According to DFT-r2SCAN, an In atom (with a share of the trapped electrons; neighbours O at 2.10, 2.12, 2.16 and 2.27 Å; nearest metal In at 2.67 Å; 4.92 Å from the defect) at interstitial H (charge -1; as a hydroxyl; nearest metals Ga at 2.6 Å, In at 2.7 Å, In at 2.7 Å, In at 2.9 Å and Zn at 3.0 Å) in amorphous InGaZnO4 of low density (5.24 g/cm³) (remark: such values missed their lab check, which had only other elements; a learned potential made the glass; metals trap two of the electrons, and in HSE06 such forms are almost never as stable as charge +1; includes a lasting rearrangement of the glass) has a QCC C_Q for In-115 of -227 MHz and a η (EFG) of 0.30.